Calculated properties

C9H4OF4 (space group P1) was studied in r2SCAN+rVV10, where its average H Bader charge equals 0.09 e.
Within DFT-r2SCAN, CaCuPuS3 (space group Cmcm, no. 63) is found to have an average Ca Bader charge of 1.55 e, an average Cu Bader charge of 0.39 e, an average Pu Bader charge of 1.76 e and an average S Bader charge of -1.24 e.
C10H10OS (space group P-1) was studied in r2SCAN+rVV10, where its average C Bader charge equals 0.05 e and its average H Bader charge equals 0.06 e.
Within DFT-r2SCAN, KF5 (space group P-1, no. 2) is found to have an average K Bader charge of 0.93 e and an average F Bader charge of -0.19 e.
PaI2Br (space group Imm2, no. 44) was studied in r2SCAN+rVV10, where its average Pa Bader charge equals 1.86 e, its average I Bader charge equals -0.60 e and its average Br Bader charge equals -0.66 e.
K3LaNp2Te6 (space group C2/m, no. 12) was studied in r2SCAN+rVV10, where its average K Bader charge equals 0.79 e, its average La Bader charge equals 1.75 e, its average Np Bader charge equals 1.69 e and its average Te Bader charge equals -1.25 e.
K4Ce3HfS8 (space group R-3m) was studied in r2SCAN+rVV10, where its average K Bader charge equals 0.80 e, its average Ce Bader charge equals 1.81 e, its average Hf Bader charge equals 2.18 e and its average S Bader charge equals -1.35 e.
Rb5RuO4 (space group P4/nmm, no. 129) was studied in r2SCAN+rVV10, where its average Rb Bader charge equals 0.76 e, its average Ru Bader charge equals 1.36 e and its average O Bader charge equals -1.19 e.
CrAs2F (space group P-1, no. 2) was studied in DFT-r2SCAN, where its average Cr Bader charge equals 1.34 e, its average As Bader charge equals -0.28 e and its average F Bader charge equals -0.78 e.
Within DFT-r2SCAN, Sc12MgIn3 (space group P4/mmm, no. 123) is found to have an average Mg Bader charge of -0.76 e.
Rb4UNp3S8 (space group R-3m, no. 166) was studied in r2SCAN+rVV10, where its average Rb Bader charge equals 0.79 e, its average U Bader charge equals 1.96 e, its average Np Bader charge equals 1.86 e and its average S Bader charge equals -1.34 e.
V3TeBr4Cl3 (space group P1, no. 1) was studied in r2SCAN+U+rVV10, where its average V Bader charge equals 1.55 e, its average Te Bader charge equals -0.52 e, its average Br Bader charge equals -0.56 e and its average Cl Bader charge equals -0.63 e.
Within r2SCAN+rVV10, Ba2Ni (space group C2/m) is found to have an average Ba Bader charge of 0.55 e and an average Ni Bader charge of -1.05 e.
CoPd2Pt9 (space group P4/mmm, no. 123) was studied in DFT-r2SCAN, where its average Co Bader charge equals 0.80 e, its average Pd Bader charge equals 0.18 e and its average Pt Bader charge equals -0.13 e.
Within DFT-r2SCAN, Fe5Al4Si (space group P4/mmm, no. 123) is found to have an average Fe Bader charge of -1.18 e, an average Al Bader charge of 1.37 e and an average Si Bader charge of 0.45 e.
La5Ag2Sb (space group I4/mcm, no. 140) was studied in DFT-r2SCAN, where its average La Bader charge equals 1.00 e, its average Ag Bader charge equals -1.55 e and its average Sb Bader charge equals -1.89 e.